According to r2SCAN+rVV10, the reaction O-SiHCl2* + H2O → O-SiHCl(OH)* + HCl (co-reactant's ligand exchange; following O-H* + SiHCl3 → O-SiHCl2* + HCl; the grafted Si is bonded to one O of the surface) on α-Al$_{2}$O$_{3}$(0001) hydroxylated to 15.3 bridging OH/nm² (A$_{cell}$ = 1.37 nm²) has a post-reaction bond distance R(Si-O) of the newly formed bond of 1.64 Å. At the r2SCAN+rVV10 level, the reaction O-H* + SiH3Me → O-SiH2Me* + H2 (first ligand exchange) on ($\bar{1}$11) surface of monoclinic HfO$_{2}$, hydroxylated with 2.3 terminal and 2.3 bridging OH per nm² (A$_{cell}$ = 1.31 nm²) shows a post-reaction bond distance R(Si-O) of the newly formed bond of 1.62 Å.